DFT results

orthorhombic Cs2Ca2H2Cl3F (space group Cmcm) was studied in HSE06, where its formation energy equals -1.94 eV per atom.

Within PET-OMat-S (machine-learned potential), NbWMo2Co12 (space group P-6m2) is found to have a lowest optical phonon at the zone centre (negative if imaginary) of 108.1 cm⁻¹.